Computed values

Formula  Space group  Case  Functional  Remark  Result
bare wurtzite ZnO(10$\bar{1}$0) surface  -  Si atom (in SiH2; bonded to 2 H, and to 2 O of the surface) of the adsorbed product of the step SiH3* → SiH2* + H* (earlier: SiH3(NiPr2) dissociates at its bond to NiPr2), θ = 0.75 nm⁻²  HSE06 ΔSCF on r2SCAN+rVV10 geometries  its lab check passed, but had no case like this; the product may have lower forms  Si 2p3/2 binding energy (referenced to the vacuum level of the adsorbate-free surface, calibrated to one measured line) 106.59 eV
amorphous Al$_{2}$O$_{3}$ on single-layer MoS$_{2}$  -  Al atom (bonded to 3 O at 1.68 to 1.92 Å and 1 F at 1.77 Å; bonded to the added F; 2.5 Å into the amorphous Al2O3 from the interface) at an O dangling bond (backed by two Al) with F in place of the O (charge 0; 2.0 Å into the amorphous Al2O3 from the interface) in a stack  PBEsol ΔSCF on HSE06+D3(BJ) geometries  atoms' shifts narrowly missed their lab check; one small model of the interface; the frozen core made Al's shifts 12% off in test molecules  XPS binding-energy shift of Al 2p from the same atom's defect-free value 0.28 eV; Al 2p ΔBE, initial-state part (with defect minus without, same atom) 0.21 eV; core-hole screening contribution to the Al 2p shift with respect to the same atom in the absence of the defect 0.07 eV
amorphous SnO$_{2}$ network  -  reaction Sn-O + H2O → Sn-OH + H-O of one molecule with one Sn-O bond, a single typical 2.22 Å bond between the attacked Sn (bound to 7 O) and the leaving O (bound to 3 Sn, angles to the bond 113° and 139°)  r2SCAN+rVV10  not checked against measurements; a learned potential made the glass; other bonds change too; the search is unsure in glasses with a metal  initial-state energy (molecule next to the bond) referenced to the free gas and the bare glass 0.58 eV
a single Pt adatom on monolayer MoTe2  -  -  HSE06+D3(BJ)//r2SCAN+rVV10  the same calculation in r2SCAN+rVV10 missed its lab check on metal adatoms  adatom adsorption energy, E$_{ads}$ = E(slab+atom) − E(slab) − E(atom) -3.626 eV
CH$_{2}$CHCH$_{2}$* → CH$_{2}$CHCH* + H* over Ni-terminated δ-Ni$_{2}$Si(100) (axes b < a < c) in the presence of 11.5 Si per nm²  -  A = 1.05 nm²  rev-vdW-DF2  this method missed its lab check on clean surfaces' barriers; the barrier may be too high, as the path starts above the reactants' lowest state; the surface itself rearranges  change in transition-state energy from the clean surface, with both energies relative to the gas -0.02 eV
diamond cubic Si  Fd$\bar{3}$m, #227  (Se$_{Si}$ + As$_{Si}$) complex, charge 0, spin 1/2, about C3v symmetry, nucleus: Si with 4 Si at 2.34 to 2.36 Å, 5.8 Å from the atom with the most spin, mean of 3 alike  DD-PBE0 on HSE06 geometries  probably depends on the cell's size  ∫(ρ↑ − ρ↓) dV over the atom's Voronoi cell 0.005 electrons
TiSi  Pnma, #62  V_Ti–S complex, S coordinated by 1 Si and 4 Ti, host Si displaced from the lattice sites  r²SCAN  -  S LVM energy (lowest of 3 modes, fixed host) 32 meV; intermediate ħω of the three localized S modes in a rigid host lattice 34 meV; energy of the highest of the three local vibrational modes of S in a frozen host lattice 44 meV
C  Fd$\bar{3}$m, #227  Zn$_{C}$ center, charge -1, spin 1/2, about C3v symmetry, nucleus: C with 3 C at 1.49 Å and 1 Zn at 1.85 Å, with the most spin  HSE  -  smallest-magnitude principal component of the carbon-13 HFC tensor 36.6 MHz; principal ¹³C hyperfine coupling constant of intermediate magnitude 36.6 MHz; largest-magnitude principal value of the ¹³C hyperfine tensor 196 MHz; core polarisation term of the ¹³C isotropic HFCC -62.8 MHz